Calculated properties

According to HSE06 on r2SCAN geometries, an In atom (with a share of the trapped electrons; neighbours O at 2.05, 2.13, 2.14 and 2.35 Å; nearest metal Ga at 3.27 Å; 1.92 Å from the defect) at an O vacancy (charge 0; the missing O was bonded to 2 In and 1 Ga; nearest metals In at 1.9 Å, In at 2.1 Å, Ga at 2.2 Å, In at 3.6 Å and In at 3.6 Å) in a-InGaO (In:Ga = 2:1) (remark: such values missed their lab check, which had only other elements; a learned potential made the glass; it may ionize in a larger cell) has a QCC C_Q for In-115 of -113 MHz and a quadrupolar asymmetry parameter η_Q of 0.34. According to HSE06 on r2SCAN geometries, an In atom (bonded to 4 O and 1 H; to 5 O without the defect; 1.86 Å from the defect) at interstitial H (charge -1; as H on metal; nearest metals In at 1.8 Å, In at 1.9 Å, In at 3.1 Å, In at 3.3 Å and Ga at 3.4 Å) in a-InGaZnO (In:Ga:Zn = 3:1:1) (remark: such values missed their lab check, which had only other elements; a learned potential made the glass; usually not the lowest form at this charge) has a QCC C_Q for In-115 of -223 MHz. According to LAK on r2SCAN geometries, an In atom (bonded to 6 O; to 5 O without the defect; 2.69 Å from the defect) at interstitial H (charge -1; as a hydroxyl; nearest metals Zn at 2.5 Å, In at 2.5 Å, In at 2.7 Å, In at 2.8 Å and In at 3.0 Å) in a-InGaZnO (In:Ga:Zn = 4:1:1) (remark: such values missed their lab check, which had only other elements; a learned potential made the glass; metals trap two of the electrons, and in HSE06 such forms are almost never as stable as charge +1; includes a lasting rearrangement of the glass) has a QCC C_Q for In-115 of -159 MHz. At the LAK on r2SCAN geometries level, an In atom (bonded to 5 O; to 6 O without the defect; 2.24 Å from the defect) at an O vacancy with one H 3.8 Å away (charge -1; as H on metal; the missing O was bonded to 3 In and 1 Zn; the metals nearest to the vacant site are Zn at 1.8 Å, In at 1.8 Å, In at 2.2 Å, Zn at 2.9 Å and In at 3.2 Å) in a-InZnO (In:Zn = 2:1) (remark: such values missed their lab check, which had only other elements; a learned potential made the glass; it may ionize in a larger cell; metals trap two of the electrons, and in HSE06 such forms are almost never as stable as charge +1) shows a QCC C_Q for In-115 of 256 MHz. According to HSE06 on r2SCAN geometries, an In atom (bonded to 5 O; 3.00 Å from the defect) at interstitial H (charge -1; as H on metal; nearest metals In at 1.8 Å, In at 3.0 Å, Ga at 3.1 Å, Ga at 3.2 Å and Ga at 3.2 Å) in amorphous In-Ga-Zn oxide (In:Ga:Zn = 1:4:1) (remark: such values missed their lab check, which had only other elements; a learned potential made the glass; usually not the lowest form at this charge; includes a lasting rearrangement of the glass) has a QCC C_Q for In-115 of 313 MHz. According to r2SCAN, an In atom (bonded to 4 O at 2.03 to 2.08 Å) in a-InGaO (In:Ga = 3:1) (sample 7, generated by quenching, no defect introduced) (remark: such values missed their lab check, which had only other elements; a learned potential made the glass) has a QCC C_Q for In-115 of -242 MHz and a quadrupolar asymmetry parameter η_Q of 0.27. At the LAK on r2SCAN geometries level, an In atom (bonded to 6 O; 3.69 Å from the defect) at interstitial H (charge -1; as a hydroxyl; nearest metals In at 2.7 Å, In at 2.8 Å, In at 2.9 Å, In at 3.2 Å and In at 3.7 Å) in In2O3 with an amorphous structure (remark: such values missed their lab check, which had only other elements; a learned potential made the glass; metals trap two of the electrons, and in HSE06 such forms are almost never as stable as charge +1) shows a QCC C_Q for In-115 of -137 MHz. According to HSE06 on r2SCAN geometries, an In atom (bonded to 5 O; 3.05 Å from the defect) at an O vacancy (charge +2; the missing O was bonded to 2 In and 1 Zn; nearest metals Zn at 2.3 Å, In at 2.3 Å, In at 2.8 Å, In at 3.1 Å and In at 3.2 Å) in a-InGaZnO (In:Ga:Zn = 2:1:3) (remark: such values missed their lab check, which had only other elements; a learned potential made the glass) has a QCC C_Q for In-115 of 292 MHz. At the HSE06 on r2SCAN geometries level, an In atom (bonded to 7 O; to 6 O without the defect; 3.96 Å from the defect) at an O vacancy holding two H (charge 0; as two H on metals; the missing O was bonded to 2 Ga and 1 Zn; nearest metals Ga at 1.7 Å, Zn at 2.6 Å, Ga at 2.6 Å, Ga at 3.1 Å and Ga at 3.1 Å) in amorphous In-Ga-Zn oxide (In:Ga:Zn = 1:2:1) (remark: such values missed their lab check, which had only other elements; a learned potential made the glass; includes a lasting rearrangement of the glass) shows a QCC C_Q for In-115 of -166 MHz. According to r2SCAN, an In atom (bonded to 6 O; 3.77 Å from the defect) at an O vacancy holding one H (charge -1; as H on metal; the missing O was bonded to 1 In and 3 Zn; nearest metals Zn at 1.7 Å, Zn at 1.9 Å, Zn at 2.0 Å, In at 2.4 Å and Zn at 3.6 Å) in amorphous In-Ga-Zn oxide (In:Ga:Zn = 1:1:4) (remark: such values missed their lab check, which had only other elements; a learned potential made the glass; it may ionize in a larger cell; metals trap two of the electrons, and in HSE06 such forms are almost never as stable as charge +1; includes a lasting rearrangement of the glass) has a QCC C_Q for In-115 of 247 MHz and a quadrupolar asymmetry parameter η_Q of 0.31. According to HSE06 on r2SCAN geometries, an In atom (bonded to 6 O at 2.06 to 2.51 Å) in amorphous In-Ga-Zn oxide (In:Ga:Zn = 3:2:1) (defect-free, quenched sample 5) (remark: such values missed their lab check, which had only other elements; a learned potential made the glass) has a QCC C_Q for In-115 of -232 MHz. According to r2SCAN, an In atom (bonded to 6 O; 2.61 Å from the defect) at interstitial H (charge -1; as a hydroxyl; nearest metals Ga at 2.3 Å, In at 2.6 Å, In at 2.8 Å, In at 2.8 Å and Ga at 3.0 Å) in a-InGaZnO (In:Ga:Zn = 3:1:2) (remark: such values missed their lab check, which had only other elements; a learned potential made the glass; it may ionize in a larger cell; metals trap two of the electrons, and in HSE06 such forms are almost never as stable as charge +1) has a QCC C_Q for In-115 of 153 MHz and a quadrupolar asymmetry parameter η_Q of 0.79. At the HSE06 on r2SCAN geometries level, an In atom (bonded to 5 O; 2.94 Å from the defect) at an O vacancy holding two H (charge +2; as one H on metal and a hydroxyl; the missing O was bonded to 2 In and 1 Ga; nearest metals Ga at 1.8 Å, In at 2.3 Å, In at 2.4 Å, Zn at 3.4 Å and Zn at 3.7 Å) in a-InGaZnO (In:Ga:Zn = 5:1:6) (remark: such values missed their lab check, which had only other elements; a learned potential made the glass) shows a QCC C_Q for In-115 of 180 MHz. At the r2SCAN level, an In atom (neighbours O at 2.08, 2.10, 2.12, 2.16 and 2.17 Å; nearest metal Ga at 3.26 Å; 1.92 Å from the defect) at an O vacancy (charge +2; the missing O was bonded to 1 In and 2 Ga; nearest metals Ga at 1.8 Å, In at 1.9 Å, Ga at 2.9 Å, Ga at 3.2 Å and In at 3.7 Å) in a-InGaO (In:Ga = 1:1) (remark: such values missed their lab check, which had only other elements; a learned potential made the glass) shows a QCC C_Q for In-115 of 322 MHz and a quadrupolar asymmetry parameter η_Q of 0.34. At the HSE06 on r2SCAN geometries level, an In atom (bonded to 5 O; 3.28 Å from the defect) at interstitial H (charge +1; as a hydroxyl; nearest metals In at 2.6 Å, In at 2.8 Å, In at 2.9 Å, In at 2.9 Å and In at 3.1 Å) in a-InZnO (In:Zn = 5:1) (remark: such values missed their lab check, which had only other elements; a learned potential made the glass) shows a QCC C_Q for In-115 of 338 MHz. According to HSE06 on r2SCAN geometries, an In atom (bonded to 6 O at 2.15 to 2.38 Å) in a-InZnO (In:Zn = 1:2) (sample 4, generated by quenching, no defect introduced) (remark: such values missed their lab check, which had only other elements; a learned potential made the glass) has a QCC C_Q for In-115 of -109 MHz. According to HSE06 on r2SCAN geometries, an In atom (bonded to 5 O at 2.00 to 2.31 Å) in a-InGaZnO (In:Ga:Zn = 10:1:1) (sample 7, generated by quenching, no defect introduced) (remark: such values missed their lab check, which had only other elements; a learned potential made the glass) has a QCC C_Q for In-115 of -371 MHz. According to r2SCAN, an In atom (bonded to 4 O at 2.01 to 2.11 Å) in a-InGaZnO (In:Ga:Zn = 2:1:1) (sample 8, generated by quenching, no defect introduced) (remark: such values missed their lab check, which had only other elements; a learned potential made the glass) has a QCC C_Q for In-115 of -188 MHz and a quadrupolar asymmetry parameter η_Q of 0.79. At the HSE06 on r2SCAN geometries level, an In atom (bonded to 6 O; 2.49 Å from the defect) at interstitial H (charge -1; as a hydroxyl; nearest metals In at 2.5 Å, In at 2.5 Å, Zn at 2.5 Å, In at 2.6 Å and In at 2.7 Å) in a-InGaZnO (In:Ga:Zn = 5:1:3) (remark: such values missed their lab check, which had only other elements; a learned potential made the glass; it may ionize in a larger cell; metals trap two of the electrons, and in HSE06 such forms are almost never as stable as charge +1; includes a lasting rearrangement of the glass) shows a QCC C_Q for In-115 of 113 MHz. According to HSE06 on r2SCAN geometries, an In atom (bonded to 6 O; 2.74 Å from the defect) at an O vacancy holding two H (charge +2; as one H on metal and a hydroxyl; the missing O was bonded to 1 Ga and 2 Zn; nearest metals Ga at 1.9 Å, Zn at 2.0 Å, Zn at 2.5 Å, Ga at 3.3 Å and Zn at 3.4 Å) in amorphous In-Ga-Zn oxide (In:Ga:Zn = 1:1:2) (remark: such values missed their lab check, which had only other elements; a learned potential made the glass) has a QCC C_Q for In-115 of 221 MHz. According to HSE06 on r2SCAN geometries, an In atom (bonded to 6 O; 3.63 Å from the defect) at an O vacancy holding one H (charge +1; as H on metal; the missing O was bonded to 1 In and 2 Ga; nearest metals Ga at 1.7 Å, Ga at 1.8 Å, In at 2.6 Å, Ga at 3.3 Å and In at 3.7 Å) in a-InGaO (In:Ga = 1:5) (remark: such values missed their lab check, which had only other elements; a learned potential made the glass; the sign means little, as η is near 1) has a QCC C_Q for In-115 of -193 MHz. At the HSE06 on r2SCAN geometries level, an In atom (bonded to 5 O; 3.20 Å from the defect) at an O vacancy with one H 2.2 Å away (charge -1; as H on metal; the missing O was bonded to 2 In and 1 Zn; the metals nearest to the vacant site are In at 1.6 Å, In at 1.8 Å, Zn at 2.3 Å, In at 3.2 Å and In at 3.3 Å) in a-InZnO (In:Zn = 1:1) (remark: such values missed their lab check, which had only other elements; a learned potential made the glass; the structure isn't a minimum in HSE06; it may ionize in a larger cell; metals trap two of the electrons, and in HSE06 such forms are almost never as stable as charge +1) shows a QCC C_Q for In-115 of 310 MHz. According to HSE06 on r2SCAN geometries, an In atom (bonded to 6 O; 3.83 Å from the defect) at interstitial H (charge -1; as H on metal; nearest metals Ga at 1.7 Å, Zn at 1.8 Å, Ga at 2.7 Å, Ga at 3.1 Å and In at 3.2 Å) in a-InGaZnO (In:Ga:Zn = 2:3:1) (remark: such values missed their lab check, which had only other elements; a learned potential made the glass; usually not the lowest form at this charge) has a QCC C_Q for In-115 of 237 MHz.